First-principles data

Task: estimate the SevenNet-0 (machine-learned potential) result for SrPtH4 [Immm].
Answer: bulk modulus B 36 GPa

Q: What does r²SCAN give for monoclinic Cs2RbNbSe3Te [Cm] (remark: doubtful)?
A: The directional harmonic mean hole mass ⟨1/mh*⟩⁻¹ is 2.065 m₀.

Q: What does rSCAN give for hexagonal BaCuGa [P-6m2]?
A: The E_f is -0.20 eV/atom.

When Sr2InSbO6 (cubic) is measured, the static permittivity is 11 (at 1 MHz).
Q: What does PBEsol give for monoclinic Sr2InSbO6 [C2/m]?
A: The low-frequency dielectric constant is 18.2.

Q: What does MACE-MPA-0 (machine-learned potential) give for tetragonal CaCuRuSi2 [I-4m2]?
A: The C44 is 63.32 GPa, the polycrystalline Poisson's ratio ν (Hill average) is 0.297, the isotropic aggregate VP is 5.787 km/s, the S-wave velocity of the polycrystalline material is 3.108 km/s and the Debye temperature (elastic) is 404.6 K.

Task: estimate the r²SCAN result for cubic ZnSn2 [Fm-3m].
Answer: mean atomic volume 24.9 A^3/atom

Task: estimate the r²SCAN result for rhombohedral Al7P5Sb2 [R3m].
Answer: density 3.046 g/cc, average nearest-neighbor distance 2.408 Å, a-axis lattice constant 4.008 Å, c lattice constant 69.05 Å and ⟨d⟩ from the Al site to its 4 NNs 2.462 Å

Q: What does r²SCAN give for tetragonal BaAl2PtSi [I4mm]?
A: The density of states within about 0.2 eV of the Fermi energy is 0.414 states/eV per atom, the orientationally averaged unscreened plasma frequency is 4.518 eV, the Drude ħω_p (ab-plane component) is 4.990 eV, the c-axis Drude plasma frequency is 3.382 eV, the orientationally averaged ρλ figure of merit is 15.63 10⁻¹⁶ Ω m² and the ρλ figure of merit for basal-plane transport is 12.86 10⁻¹⁶ Ω m².

Task: estimate the r²SCAN result for cubic K2MgZnF6 [Fm-3m].
Answer: average electron effective mass 0.53 m₀

Q: What does rev-vdW-DF2 give for YSc3S8 [P1]?
A: The calculated lowest direct bandgap is 1.659 eV.

Task: estimate the LDA result for cubic NiCuTe [F-43m] (biaxial ε∥ = -1%, (001) plane).
Answer: lowest zone-centre optic mode frequency (negative when imaginary) 121.1 cm^-1

Q: What does LDA give for orthorhombic In3P2As [Imm2]?
A: The G_Hill is 32.52 GPa, the VRH Young's modulus is 84.15 GPa, the polycrystalline Poisson's ratio ν (Hill average) is 0.294, the Vickers hardness predicted by an empirical model is 4.910 GPa and the isotropic aggregate VP is 4.616 km/s.

Q: What does r²SCAN give for N2H8AtCl [F-43m] (at 6 GPa)?
A: The low-frequency dielectric constant is 6.4.

Task: estimate the DD-RSH-CAM result for orthorhombic KAuS [Cmcm].
Answer: calculated VBM–CBM gap 3.89 eV

Task: estimate the PBEsol result for rhombohedral Sn2Ge3S2Se3 [R3m] (ε_[0001] = -0.75%, uniaxial) (remark: doubtful: it relaxed to a cell whose proportions differ from the given one's by over 8%).
Answer: mean atomic volume 22.4 A^3/atom

Q: What does PBEsol give for tetragonal TaZnAl2 [I-4m2]?
A: The orientationally averaged ρλ figure of merit is 15.36 10⁻¹⁶ Ω m², the ρλ figure of merit for basal-plane transport is 15.70 10⁻¹⁶ Ω m², the (ρλ)_c is 14.71 10⁻¹⁶ Ω m², the polycrystalline Poisson's ratio ν (Hill average) is 0.233, the isotropic aggregate VP is 5.597 km/s and the S-wave velocity of the polycrystalline material is 3.304 km/s.